MoF5* → MoF4* + F* on Mo(110) precovered with 10.7 O/nm², 1.12 nm² of surface per periodic cell | optB88-vdW//rev-vdW-DF2 (remark: the same calculation in rev-vdW-DF2 missed its lab check on clean surfaces' barriers; the layer has a lower arrangement that the search missed; the barrier may be too high, as the path starts above the reactants' lowest state; the layer rearranges into a higher form than its reference, and a lower one may exist) | apparent activation barrier, referenced to the gas-phase reactant: -0.93 eV | ΔETS relative to the clean surface (gas-phase reference for both): 3.06 eV
isolated Mn adatom at the A-type step (square microfacet) of Cu(111) | DFT (PBEsol) (remark: the same calculation in r2SCAN+rVV10 missed its lab check on barriers) | hopping activation energy on the upper side of the step, on the terrace: 0.034 eV | migration barrier along the step bottom, by hopping: 0.279 eV | Ea for step descent by hopping (initial state at the upper step edge): 0.607 eV | Ehrlich–Schwöbel barrier via hopping (saddle-point energy at the step minus that on the terrace): 0.598 eV | step-descent barrier by exchange, from the upper step edge: 0.372 eV | Ehrlich–Schwoebel barrier for exchange (step-descent saddle energy minus terrace saddle energy): 0.363 eV
a-ZnSnO3, one H2O molecule, at one cell's bottleneck, in a ring of 3 Sn, 2 Zn and 5 O atoms, centred 1.67 Å from the nearest atom of the undisturbed glass, closest contact H to O 1.27 Å | PBE0-D3(BJ) on r2SCAN+rVV10 geometries (remark: not checked against measurements; a learned potential made the glass; bonds of the glass change; for the intact gas, which may also react with the glass; the energy may include a settling of the glass; a lower site may be missing) | overall diffusion barrier along the optimal minimum-energy path (MEP) through the glass, referenced to the lowest-energy site: 2.96 eV
β-Ga2O3, S incorporated on the O sublattice adjacent to the Ga vacancy, Ga site with 4 O neighbours at a mean 1.84 Å and O site with 3 Ga neighbours at a mean 1.91 Å, magnetic moment 1 μ_B at q = -2 and 0 μ_B at q = -3 | HSE06 hybrid DFT (remark: one charge is never the lowest (negative U); the host also self-traps holes; such barriers missed their lab check, and real ones can be far lower) | ΔEb for h⁺ capture (Marcus), initial charge state -3: 0.95 eV